Calculated properties

[DFT (PBE)] CoNiGeSi [Pmc21], (010) surface, 5.9 Å film: surface energy = 1.9 J/m2
[WC] (001) B20 nickel monosilicide surface [#198], film thickness 11.2 Å (remark: doubtful: it includes the strain energy of another functional's geometry): surface energy = 1.2 J/m2
[AM05] (10-10) wurtzite aluminum phosphide surface, film thickness 6.7 Å (remark: doubtful: it includes the strain energy of another functional's geometry): surface energy = 0.8 J/m2
[DFT (PBE)] ZnSiO3 (zinc metasilicate) [#12], (100) surface plane, film thickness 5.9 Å: surface energy = -0.5 J/m2